Simulation summary

Mg-Y-Ag compound Mg$_{2}$YAg (Cmcm, No. 63), neutral antisite Y on the Mg sublattice, supercell size: 32 atoms by MVS → density of states within about 0.4 eV of the Fermi level 0.583 states/eV per atom
Zn-In-Al compound Zn$_{2}$InAl$_{2}$ (I4/mmm, No. 139), (100)-oriented surface, 4.0 Å thick film by BEEF-vdW → work function 4.4 eV